First-principles data

Al2Cu2PtIrTi2 in P-4m2, no. 115, Pb atom occupying an Al lattice site (Pb_Al), 1-in-8 replacement / r2SCAN+rVV10 / density of states within about 0.4 eV of the Fermi energy: 0.459 states/eV per atom
Mg2RuPt9 in P4/mmm, neutral B interstitial, 24-atom cell / rev-vdW-DF2 / density of states within about 0.4 eV of the Fermi energy: 0.878 states/eV per atom
Al3PdCa2SrGe2 in Amm2, no. 38 / LDA / density of states within about 0.4 eV of the Fermi energy: 0.401 states/eV per atom / excess enthalpy over a mechanical mixture of P-62m Ca3PdAl3Ge2 and P-62m Sr3PdAl3Ge2: 6.236 meV per atom
HfNb2TiO8 in Pm, Se substituting for O (site 4 of 8), 1 in 16 / HISS / density of states within about 0.4 eV of the Fermi energy: 0.130 states/eV per atom
ZnRuSr2O6 in C2/m, no. 12 / r2SCAN / density of states within about 0.4 eV of the Fermi energy: 0.327 states/eV per atom / spin polarization near E_F: 96.21 % / highest spin magnetic moment among all atomic sites: 1.210 Bohr magnetons
Cr2W3N5 in P-6m2, no. 187, Nb atom occupying a W lattice site (Nb_W) (site 2 of 2), 1-in-12 replacement / optB86b-vdW / density of states within about 0.4 eV of the Fermi energy: 0.684 states/eV per atom
In3Mg5Sr2 in P-4m2, no. 115 / r2SCAN (remark: doubtful) / density of states within about 0.4 eV of the Fermi energy: 0.479 states/eV per atom
C14 Laves phase BaNa2 in P63/mmc, no. 194, Mg atom occupying a Na lattice site (Mg_Na) (site 1 of 2), 1-in-24 replacement / r2SCAN / density of states within about 0.4 eV of the Fermi energy: 0.789 states/eV per atom
InSb-IV in Cmcm, V substituting for In (site 2 of 2), 1 in 12 / BEEF-vdW / density of states within about 0.4 eV of the Fermi energy: 0.413 states/eV per atom / spin polarization near E_F: 13.49 % / total magnetization of the cell: 2.675 Bohr magnetons / highest spin magnetic moment among all atomic sites: 2.426 Bohr magnetons
Sn3Si8C3 in Cm, no. 8, Bi atom occupying a Sn lattice site (Bi_Sn) (site 2 of 3), 1-in-9 replacement / r2SCAN / density of states within about 0.4 eV of the Fermi energy: 0.153 states/eV per atom
Au3Zr in Pmmn, no. 59, neutral vacant Au site (Va_Au) (site 1 of 2), 32-site supercell / optB88-vdW / density of states within about 0.4 eV of the Fermi energy: 0.476 states/eV per atom
IrAu8 in I4/mmm, Cu substituting for Au (next to 11 Au and 1 Ir), 4.17% Cu / HSE06 / density of states within about 0.4 eV of the Fermi energy: 0.391 states/eV per atom
CoMo3 in Pm-3n, no. 223 / MVS / density of states within about 0.4 eV of the Fermi energy: 0.898 states/eV per atom / spin polarization near E_F: -15.67 % / highest spin magnetic moment among all atomic sites: 1.775 Bohr magnetons
δ-Al3Ni2 / r2SCAN / density of states within about 0.4 eV of the Fermi energy: 0.262 states/eV per atom
Ti2Zr5N7 in I4/mmm, no. 139, Ta atom occupying a Zr lattice site (Ta_Zr) (site 2 of 3), 10% Ta doping / r2SCAN / density of states within about 0.4 eV of the Fermi energy: 0.397 states/eV per atom
GaPt9Mg2 in P4/mmm, no. 123, neutral vacant Pt site (Va_Pt) (site 4 of 4), 24-site supercell / TPSS / density of states within about 0.4 eV of the Fermi energy: 0.696 states/eV per atom